As measured, Au (Fm-3m) has a bulk modulus of 173.2 GPa (fcc, 293 K). At the RPBE level, Au in Fm-3m, No. 225 shows a bulk modulus of 120 GPa. According to PET-OMat-S (machine-learned potential), tin silicide (SnSi<sub>3</sub>) in P-4m2, No. 115 ([110] axis strained uniaxially by +1.5%) has a volume of 24.0 Å³ per atom. At the DFT (PBE) level, magnesium zinc oxide (MgZn<sub>2</sub>O<sub>3</sub>) in P6<sub>3</sub>mc, No. 186 (remark: doubtful: it includes the strain energy of another functional's geometry) shows an energy relative to the P3m1 order with 33% unlike pairs of 0.204 meV/atom. Experimentally, SiO2 (amorphous) has an electron mass of 0.5 m_e (film, tunnelling effective mass, thermally grown thin oxide, Fowler-Nordheim tunnelling). At the DFT (r2SCAN) level, SiO2 in P6222 shows a mean electron effective mass of 0.52 electron masses. In the lab, Cs3Sb2I9 (P-3m1) shows a band gap of 2.05 eV (layered perovskite). According to HSE06@PBE, 2D layered Cs<sub>3</sub>Sb<sub>2</sub>I<sub>9</sub> has a calculated band gap of 2.03 eV. At the DFT (LDA) level, cadmium zinc oxide (CdZn<sub>6</sub>O<sub>7</sub>) in C2/m, No. 12 shows a formation energy of -1.77 eV per atom. According to PBE+D3(BJ), Cd<sub>2</sub>SSe in P3m1, No. 156 ([0001] axis strained uniaxially by +1%) has a volume of 26.7 Å³ per atom. At the PET-OMAD-S (machine-learned potential) level, tungsten rhenium oxide (W<sub>2</sub>ReO<sub>9</sub>) in Cmmm, No. 65 ([100] axis strained uniaxially by +1.5%) shows a volume of 13.7 Å³ per atom.